Computed values

rev-vdW-DF2 gives the dissociation of adsorbed C2H5 into adsorbed C2H4 and H on Co(0001) (remark: not checked against measurements) a reaction energy (each species adsorbed separately) of -0.35 eV.